Computed values

compound & space group & case & theory & result \\
\hline
Sn$_{3}$ZnO$_{4}$ & P$\bar{1}$ & neutral zinc-on-tin antisite (site 2 of 3), 32 atoms per supercell & HSE06 hybrid DFT & calculated largest eigenvalue gap in the neighborhood of the Fermi level 1.620 eV; calculated HOMO-LUMO gap 1.620 eV \\
InGaSeTe & R3m & - & PET-OMAD-S+D3(BJ) (machine-learned potential) & formation energy from the elements -0.34 eV atom⁻¹ \\